## amorphous Ta2O5 surface with 4.7 OH groups per square nanometer, reaction O-AlMe2* + H2O → O-AlMe(OH)* + CH4 (co-reactant's ligand exchange; following O-H* + AlMe3 → O-AlMe2* + CH4; the grafted Al is bonded to one O and one OH of the surface), 1.27 nm² cell
r2SCAN+rVV10 results
remark: one patch of a glass that a learned potential made
E_HOMO (slab, vs. vacuum, before reaction): -6.00 eV
vacuum-referenced LUMO level of the slab prior to the reaction: -3.55 eV
ε_HOMO of the product slab relative to the vacuum level after removal of any volatile product: -6.12 eV
slab ε_LUMO referenced to the vacuum level (after the step, any evolved gas removed): -3.16 eV

## individual V atom on the (110) surface of Cu
transition-state theory on r2SCAN+rVV10 results
remark: this method missed its lab check on barriers; the adatom is metastable, as it's lower once it enters or rearranges the surface
adatom hop rate per path along the second-easiest diffusion direction at 25 °C: 1.3e-10 s⁻¹
adatom hop rate per path along the second-easiest diffusion direction at 100 °C: 4.4e-06 s⁻¹
adatom hop rate per path along the second-easiest diffusion direction at 250 °C: 0.65 s⁻¹
adatom hop rate per path along the second-easiest diffusion direction at 400 °C: 470 s⁻¹

## adsorbed SiH3N(CH3)2 on iPr-amd-precovered (1.3 nm⁻²) Ni/Si-terminated NiSi(111), 1.54 nm² cell, iPr-amd: N,N'-diisopropylacetamidinate
rev-vdW-DF2 results
remark: this method missed its lab check on clean surfaces; an adsorbed state may be short-lived; it may split as it lands; the clean surface's cell may differ in width
ΔE_ads relative to the clean surface (positive = weaker adsorption): 0.60 eV

## In2O3(001) (bixbyite, Ia-3) with an amorphous Al2O3 overlayer, O atom (bonded to 2 Al at 1.85 to 2.01 Å and 2 In at 2.24 to 2.37 Å; 1.9 Å from the defect's centre; 0.4 Å into the amorphous Al2O3 from the interface) at an O vacancy (charge +2; 0.1 Å into the amorphous Al2O3 from the interface) in a stack
PBEsol ΔSCF on HSE06 geometries results
remark: atoms' shifts narrowly missed their lab check; one small model of the interface; includes a wider rearrangement of the stack
change in the same atom's O 1s binding energy on introducing the defect: 1.78 eV
O 1s binding-energy shift excluding final-state screening, vs. the same atom with no defect: 1.90 eV
final-state relaxation contribution to the O 1s BE shift vs. the same atom with no defect: -0.12 eV

## wurtzite gallium nitride (P63mc, no. 186), Mn(Ga)-P(N) associate, charge 0, spin 2, about C3v symmetry, nucleus: Ga with 3 N at 1.93 to 1.94 Å and 1 P at 2.24 Å, 3.74 Å from the atom with the most spin, mean of 3 alike
r2SCAN on HSE06 geometries results
⁶⁹Ga quadrupole coupling constant: -5.99 MHz
spin density integrated over the atom's Voronoi cell: 0.011 electrons

## 4H-silicon carbide, Al(Si)-Sc(Si) associate, 4H polytype, charge -1, spin 1/2, on the hexagonal site of Si and the quasi-cubic site of Si, about Cs symmetry, nucleus: Sc with 4 C at 2.09 to 2.17 Å, part of the defect, 2.14 Å from the atom with the most spin
DD-PBE0 on HSE06 geometries results
remark: not checked against measurements; the sign means little, as η is near 1
CQ(⁴⁵Sc): 13.2 MHz

## amorphous oxide with a metal composition of In:Ga:Zn = 2:3:1, O atom (bonded to 1 In, 2 Ga and 1 Zn at 1.88 to 2.13 Å), defect-free, quenched sample 5
DFT-r2SCAN results
remark: such values missed their lab check; a learned potential made the glass
oxygen-17 quadrupolar coupling C_Q: -2.16 MHz
quadrupolar asymmetry parameter ηQ: 0.80

## interstitial O near the Si(001)/SiO2 interface, 2.8 Å into the Si from interface 1, bonded to 2 Si at charge 0
DFT-HSE06 results
remark: one site in one model
net spin magnetic moment in charge state 0: 0.00 μ_B
nearest-neighbour distance of the O atom (O–Si), q = 0: 1.621 Å
IAO atomic charge of O for the defect in charge state 0: -0.91 e

## Mn_6/CH3–Si(111) (one CH3 on each top-layer Si atom), unreacted with the surface
HSE06+D3(BJ)//r2SCAN+rVV10 results
remark: the same calculation in r2SCAN+rVV10 missed its lab check; may include a change of the surface itself; another search's cluster is lower in this method; rests on an intact structure that is metastable against reacting with the surface; its magnetic state differs between methods; the flat form isn't level
heaped or upright minus flat-lying energy difference: -0.84 eV

## hydroxylated monoclinic HfO2(-111), with 2.3 terminal OH and 2.3 bridging OH per nm², band of the Si-N stretch of N bonded to two C, Hf and Si (mixed with the symmetric Si-C stretch of CH3 bonded to Si; one mode per cell) at the reacting site after the step O-H* + SiMe2(NMe2)2 → O-SiMe2(NMe2)* + HNMe2, 1.3 nm² cell
r2SCAN+rVV10 results
remark: not checked against measurements; the product may have lower forms
per-cell infrared absorption intensity for light polarized normal to the surface: 12 km/mol

## amorphous Ga-Zn mixed oxide with a molar Ga-to-Zn ratio of 1:2, O atom (of a hydroxyl; neighbours Ga at 1.90 Å (which has 4 O), Zn at 2.04 Å (4 O), Zn at 2.26 Å (5 O); H at 1.011 Å; 1.01 Å from the defect) at interstitial H (charge +1; as a hydroxyl; nearest metals Zn at 2.3 Å, Zn at 2.5 Å, Ga at 2.6 Å, Zn at 2.8 Å and Zn at 2.9 Å), 1 eV broadening, energy scale calibrated to ZnO's measured peak
r2SCAN with a full core hole results
remark: not checked against measurements; a learned potential made the glass
absolute height of the 1st of 2 peaks in the oxygen K-edge absorption spectrum: 0.84 Mb
oxygen K-edge photoabsorption cross section at peak 2 of 2: 1.06 Mb

## amorphous Ga-Zn mixed oxide with a molar Ga-to-Zn ratio of 1:5, Zn atom (bonded to 4 O; 3.33 Å from the defect) at an O vacancy holding one H (charge -1; as H on metal; the missing O was bonded to 1 Ga and 3 Zn; nearest metals Zn at 1.6 Å, Zn at 2.2 Å, Zn at 2.2 Å, Ga at 2.3 Å and Zn at 3.3 Å)
DFT-r2SCAN results
remark: not checked against measurements; a learned potential made the glass; it may ionize in a larger cell; metals trap two of the electrons, and in HSE06 such forms are almost never as stable as charge +1; without the cell's charged background, about 0.2 eV higher per unit of positive charge; with the core hole its sign may differ
initial-state Zn 1s core-level binding energy shift relative to the Zn average in the defect-free film: -0.33 eV
Zn 1s BE shift (initial state only, same atom, defective minus pristine): -0.02 eV

## bare β-Ga2O3(010), surface Ga atom (bonded to 4 O, and to N of the adsorbate; 0.2 Å below the adsorbate-free surface's top heavy atom) beside reacted SiMe2(NMe2)2 (split into C4H12NSi (on Ga and O) and C2H6N (on Ga)), coverage 0.73 per nm²
HSE06 ΔSCF on r2SCAN+rVV10 geometries results
remark: its lab check passed, but had no case like this; the surface is metastable, as it has a lower form; other products may be lower
Ga 2p3/2 chemical shift referenced to the substrate's own Ga 2p3/2 line: 0.07 eV

## wurtzite aluminum nitride (P63mc, no. 186), B(Al)-Li(Al) associate, charge -1, spin 1/2, about C1 symmetry, nucleus: Li with 3 N at 1.94 to 1.97 Å, part of the defect, 2.47 Å from the atom with the most spin
r2SCAN on HSE06 geometries results
a_iso(⁷Li): -6.32 MHz
anisotropic ⁷Li hyperfine constant b (A∥ = a + 2b): 2.28 MHz
⁷Li quadrupolar coupling constant CQ: -0.39 MHz
spin density integrated over the atom's Voronoi cell: 0.019 electrons

## adsorbate-free rutile-type TiO2(110), ordered monolayer of the amine C4H11N (R-NH2 → RNH2*, R = butyl), 3.49 molecules per nm², 2 per cell
rev-vdW-DF2 results
remark: this kind of calculation missed its lab check; sensitive to the slab's thickness; such changes were mostly too negative
change in work function after coating, taken as the vacuum-level step with band bending neglected: -2.07 eV

## H_i in a-In-Ta-O (In:Ta = 5:1)
DFT-r2SCAN results
remark: a learned potential made the glass; not checked against measurements; in r2SCAN it would probably ionise first at most sites
σ of the lowest single-hop Em over sites (H transfer from metal to metal, charge -1): 0.32 eV